Simulation summary

| Formula | Space group | Functional | Remark | Volume [Å³/atom] |
|---|---|---|---|---|
| orthorhombic ordered TiAsTe0.5Se0.5 | Imm2, #44 | GGA-PBEsol | doubtful: it relaxed to a cell whose proportions differ from the given one's by over 8% | 18.5 |
| Ti4Fe | I4/m | GGA-PBEsol | - | 14.8 |